Simulation summary

Ge9Te2 in P-4m2 | HSE06 with spin-orbit coupling | calculated band gap 0.00 eV
F8NaO4Rb4VW in Pmm2 | HSE | calculated band gap 4.82 eV
Ba8Ga4HfO24Te2Ti in R-3m | HSE | calculated band gap 3.53 eV
strontium zirconium tungsten nitride (SrZrW2N6) in C2/c | evGW0 | calculated band gap 2.97 eV
AgAlCuGaS4 in I-4 | HSE | calculated band gap 2.67 eV
copper magnesium oxide (Cu2Mg13O16) in C2/m | r²SCANh | calculated band gap 2.12 eV
Sr2AlO3I in P4/nmm | HSE | calculated band gap 3.94 eV
calcium lead nitride (CaPbN2) in R-3m | HSE | calculated band gap 1.00 eV
MoO12ReSr2TcTl in P2/c | r²SCAN | calculated band gap 0.25 eV
RbBiO2 in C2/c | r²SCAN | calculated band gap 2.43 eV
HfKO4Rb in C2/c | HSE | calculated band gap 5.01 eV
Ta3SiN in Cmcm | r²SCAN | calculated band gap 0.00 eV